Formula, Symmetry, System, Method, Result
trigonal dilithium hexafluorozirconate, -, "neutral Cu interstitial defect, 27-atom host supercell", GGA-PBEsol, displacement d_max of the most displaced host atom 0.499 angstrom
W₂Mo₃S₃Se₇, No. 8, -, rVV10, formation enthalpy -0.7 eV/atom